Computed values

Q: What does SevenNet-0+D3(BJ) (machine-learned potential) give for Sc2ZrGeO7 [Cmc21]?
A: The volume is 12 Å³/atom.

Task: estimate the PET-MAD-S 1.6+D3(BJ) (machine-learned potential) result for WMoS₄ [P6̄m2, no. 187] (uniaxial [11̄00] strain of +2%).
Answer: volume 18 Å³/atom